Simulation summary

Calculations on tetragonal Ir<sub>12</sub>Ru<sub>3</sub>Ni (space group P4/mmm) with DFT-r2SCAN (remark: metallic, and in good metals electrons carry most of the heat) yield a Pugh's ratio B/G of 1.58, a P-wave velocity V<sub>P</sub> of 5.73 km s⁻¹, a shear sound velocity of 3.35 km s⁻¹, an average speed of sound of 3.72 km s⁻¹, a Debye characteristic temperature of 460 K and a κ<sub>min</sub> of 1.2 W/m-K.
With r²SCAN shifted to the HSE06 gap, we obtain for RaSr3Ti4O12 (space group P4/mmm) an ordinary index n<sub>o</sub> at 589 nm (E ⊥ c) of 2.35 and a n<sub>c</sub>(589 nm) of 2.36.
With DFT-r2SCAN, we obtain for Sc8Si3AsTe4 (space group R-3m) an unscreened intraband plasma energy of 2.75 eV, a minimum unscreened plasma energy over polarizations of 2.43 eV, an energy of the lowest plasmon mode of 0.62 eV, a width of the transparent window on the high-energy side of the plasmon of 0.00 eV, an α<sub>s</sub> (opaque sample) of 58 % and a daylight transmittance of a 10 nm film of 37 %.
Calculations on tetragonal Al<sub>2</sub>Ir<sub>2</sub>MnCrTi<sub>2</sub> (space group P-4m2) with DFT-r2SCAN yield a mean atomic volume of 13.8 Å³/atom.
With r²SCAN+rVV10, we obtain for triclinic MgSb<sub>2</sub>H<sub>4</sub>F<sub>16</sub> (space group P-1) an EFG tensor eigenvalue V<sub>zz</sub> for Mg of -0.78 ×10²¹ V/m², an EFG asymmetry (Mg) of 0.21, a magnitude of the Mg quadrupole coupling constant of 3.76 MHz, a highest Mg NQR frequency of 1.12 MHz, an EFG tensor eigenvalue V<sub>zz</sub> for Sb of -10.8 ×10²¹ V/m² and an EFG asymmetry (Sb) of 0.59.
With r²SCAN+rVV10, we obtain for tetragonal BiMgCa (space group I4/mmm) a density of states at the Fermi level of 0.19 per eV per atom.
With DFT-HSE06, we obtain for triclinic C<sub>11</sub>H<sub>9</sub>BrN<sub>2</sub>O<sub>2</sub> (space group P-1) a calculated smallest valence-to-conduction band separation at the same k-point of 3.93 eV and a calculated E<sub>g</sub>^SOC of 3.89 eV.
With DFT-r2SCAN, we obtain for FeCu5Au6 (space group Immm) a density of states at the Fermi level of 0.32 per eV per atom.
With r²SCAN+rVV10, we obtain for orthorhombic ordered SbTe<sub>0.5</sub>S<sub>2.5</sub> (space group Cmcm) an a-axis hole effective mass of 0.17 m_e, a m<sub>h</sub>* along b of 1.4 m_e and an effective mass of holes in the c direction of 2.3 m_e.
With DFT-r2SCAN, we obtain for tetragonal RhCr<sub>4</sub>Ta<sub>5</sub> (space group P4/mmm) a real part of the dielectric function at 633 nm of 8.6 and an imaginary part of the dielectric constant at a wavelength of 633 nm of 27.
Calculations on tetragonal InPd<sub>9</sub>Y<sub>2</sub> (space group P4/mmm) with DFT-r2SCAN yield a 5p-projected electron count per In site in the occupied bands of 1.8 and an occupied In 5p band center relative to the Fermi level of -3.68 eV.
With r²SCAN+rVV10, we obtain for K8BeZr6Cl20 (space group Fm-3m) an energy above the convex hull of 0.0 meV atom⁻¹, a cohesive energy E<sub>c</sub> of 4.24 eV per atom and a crystallographic density D<sub>x</sub> of 2.87 g/cc.
With r²SCAN+rVV10, we obtain for trigonal Bi<sub>2</sub>Mg<sub>2</sub>La (space group P-3m1) an EFG tensor eigenvalue V<sub>zz</sub> for La of -0.34 ×10²¹ V/m², an EFG asymmetry (La) of 0.00, a magnitude of the La quadrupole coupling constant of 1.69 MHz, a highest La NQR frequency of 0.362 MHz, an EFG tensor eigenvalue V<sub>zz</sub> for Mg of -0.12 ×10²¹ V/m² and an EFG asymmetry (Mg) of 0.00.
Calculations on tetragonal ZnAgSrGe<sub>2</sub> (space group I-4m2) with DFT-r2SCAN yield a Fermi-level DOS projected onto Sr 4d orbitals (per eV per Sr atom) of 0.19, a Fermi-level DOS projected onto Ag 4d orbitals (per eV per Ag atom) of 0.065, a Fermi-level DOS projected onto Zn 3d orbitals (per eV per Zn atom) of 0.009, a Fermi-level DOS projected onto Ge 4s orbitals (per eV per Ge atom) of 0.026 and a Fermi-level DOS projected onto Ge 4p orbitals (per eV per Ge atom) of 0.32.
Calculations on orthorhombic In<sub>10</sub>PdS<sub>10</sub> (space group Pbam) with r²SCAN+rVV10 yield a ΔE(VB1–VB2) of 0.00 eV.
Calculations on C18H14F6N2 (space group P21/c) with r²SCAN+rVV10 yield an EFG tensor eigenvalue V<sub>zz</sub> for N of -8.65 ×10²¹ V/m², an EFG asymmetry (N) of 0.12, a magnitude of the N quadrupole coupling constant of 4.28 MHz and a highest N NQR frequency of 3.34 MHz.
With r²SCAN+rVV10, we obtain for hexagonal CeFrS<sub>2</sub> (space group P6<sub>3</sub>/mmc) a net magnetic moment μ of 0.25 Bohr magnetons per atom.
Calculations on orthorhombic V<sub>2</sub>AuO<sub>6</sub> (space group Ibam) with r²SCAN+U yield an EFG tensor eigenvalue V<sub>zz</sub> for V of 2.37 ×10²¹ V/m², an EFG asymmetry (V) of 0.99, a magnitude of the V quadrupole coupling constant of 2.98 MHz and a highest V NQR frequency of 0.572 MHz.
With r²SCAN+rVV10, we obtain for triclinic C<sub>20</sub>H<sub>18</sub>CoN<sub>6</sub>O<sub>10</sub> (space group P-1) an E<sub>f</sub> of -0.44 eV per atom.
With r²SCAN+rVV10, we obtain for orthorhombic Bi<sub>2</sub>CdBaKCs (space group Pmc2<sub>1</sub>) a Fermi-level DOS projected onto Ba 5d orbitals (per eV per Ba atom) of 0.002, a Fermi-level DOS projected onto Cd 4d orbitals (per eV per Cd atom) of 0.00, a Fermi-level DOS projected onto Bi 6s orbitals (per eV per Bi atom) of 0.00 and a Fermi-level DOS projected onto Bi 6p orbitals (per eV per Bi atom) of 0.021.
With DFT-HSE06, we obtain for triclinic RuAu<sub>2</sub>F<sub>8</sub> (space group P-1) a calculated bandgap of 0.39 eV.
With DFT-r2SCAN, we obtain for monoclinic PuU<sub>2</sub>Ca<sub>3</sub>N<sub>6</sub> (space group C2/m) a minimum uranium–nitrogen bond distance d<sub>min</sub> of 2.25 angstrom, a minimum plutonium–nitrogen bond distance d<sub>min</sub> of 2.44 angstrom and a minimum calcium–nitrogen bond distance d<sub>min</sub> of 2.51 angstrom.
Calculations on orthorhombic CuY<sub>4</sub>S<sub>3</sub> (space group Cmmm) with DFT-r2SCAN (remark: metallic, and in good metals electrons carry most of the heat) yield a Pugh's ratio B/G of 1.94, a P-wave velocity V<sub>P</sub> of 5.39 km s⁻¹, a shear sound velocity of 2.98 km s⁻¹, an average speed of sound of 3.32 km s⁻¹, a Debye characteristic temperature of 354 K and a κ<sub>min</sub> of 0.81 W/m-K.
Calculations on orthorhombic CdAuEu (space group Pnma) with DFT-r2SCAN yield a ρλ along the worst axis of 32.2 ×10⁻¹⁶ Ω m².